Calculated properties

Ge3N4 (I-43d), neutral Ge interstitial, 28-atom cell, N-rich | PBE (remark: doubtful: it includes the strain energy of another functional's geometry) | formation energy: 7.73 eV
orthorhombic NiSi(001) slab (Pnma), slab thickness = 5.6 Å | PBE | electron work function: 4.35 eV [measured: NiSi (Pnma): work function 4.7 eV]